Compound	System	Functional	Remark	Nuclear quadrupole coupling constant C_Q of ¹⁷O [MHz]
low-density amorphous InGaZnO4 (5.53 g/cm³)	O atom (bonded to 2 In and 1 Zn; 3.45 Å from the defect) at an O vacancy holding one H (charge -1; as H on metal; the missing O was bonded to 3 In and 1 Ga; nearest metals Zn at 1.4 Å, In at 1.8 Å, In at 2.3 Å, Ga at 3.0 Å and Ga at 3.5 Å)	LAK on r²SCAN geometries	such values missed their lab check; a learned potential made the glass; metals trap two of the electrons, and in HSE06 such forms are almost never as stable as charge +1; includes a lasting rearrangement of the glass	4.19